First-principles data

| Compound | System | Functional | Post-reaction slab LUMO (vs. vacuum, any volatile product removed) [eV] |
|---|---|---|---|
| α-cristobalite SiO$_{2}$(101) surface with 4.9 single silanol groups/nm² | reaction O-Si(OH)(OEt)2* + H2O → O-Si(OH)2(OEt)* + EtOH (co-reactant's ligand exchange; following O-H* + Si(OEt)4 → O-Si(OEt)3* + EtOH and then O-Si(OEt)3* + H2O → O-Si(OH)(OEt)2* + EtOH; the grafted Si is bonded to one O of the surface), 1.63 nm² supercell | HSE06-D3(BJ)//r²SCAN+rVV10 | -1.17 |